## MnScAlS4 [Imma, No. 74]
r²SCAN results
formation energy: -1.53 eV/atom

## La2Fe [C2/m, No. 12]
r²SCAN results
formation energy: 0.18 eV/atom

## Rb2K2OAt2 [I4/mmm, No. 139]
r²SCAN+rVV10 results
formation energy: -1.42 eV/atom

## Cs2LaPuSe4 [P2/m, No. 10]
r²SCAN+rVV10 results
formation energy: -1.96 eV/atom

## MgNiSi2 [Cmcm]
r²SCAN results
formation energy: -0.27 eV/atom

## AuAsO4 [I-4, No. 82]
r²SCAN results
formation energy: -0.76 eV/atom

## AlGe [P-1]
r²SCAN results
formation energy: 0.05 eV/atom

## Li2TlPS4 [I-42m, No. 121]
r²SCAN results
formation energy: -0.89 eV/atom

## Mg2Pd2Bi [P4/mbm, No. 127]
r²SCAN results
formation energy: -0.48 eV/atom

## Sr3RhAu2 [Pnma, No. 62]
r²SCAN results
formation energy: -0.61 eV/atom

## ZnGa2VO6 [C2/c, No. 15]
r²SCAN+U results
formation energy: -2.12 eV/atom

## Ca3NCl3 [P2_1/m, No. 11]
r²SCAN results
formation energy: -2.20 eV/atom